crystal	theory	remark	thermochemical threshold at 0 K [eV]
gas-phase dissociative ionization e⁻ + ZnMe(OEt) → Zn(OEt) + CH3⁺ + 2 e⁻	ωB97M-V//ωB97X-D3(BJ)	not checked against measurements	12.99
dissociative ionization of gas-phase SiH₂(OH) by electron impact to give SiH(OH)⁺ + H + 2e⁻	r2SCAN-D4//ωB97X-D3(BJ)	not checked against measurements	11.08
gas-phase dissociative ionization e⁻ + SiF3(NEtMe) → SiF2(NEtMe)⁺ + F + 2 e⁻	B2GP-PLYP-D3(BJ)//ωB97X-D3(BJ)	not checked against measurements	13.89
the gas-phase dissociative electron attachment e⁻ + SnCl(OH)3 → SnCl(OH)2 + OH⁻	r2SCAN-D4//ωB97X-D3(BJ)	not checked against measurements	1.88